We ran G0W0+BSE on C2H2N2O (Pnma) (at 2 GPa) and found that its binding energy of the lowest direct exciton is 2.953 eV, its energy of the lowest bright exciton is 6.139 eV and its refractive index at 589 nm with excitons is 1.642.